First-principles data

We ran DFT-PBEsol on Pt3NiGeSi3 (space group Pm) and found that its DOS within ~0.4 eV of EF is 0.275 states/eV per atom. We ran DFT-PBEsol on a neutral vacancy on the Si sublattice in CoNiSi4 (space group No. 123) (24 atoms/cell) and found that its DOS within ~0.4 eV of EF is 0.312 states/eV per atom.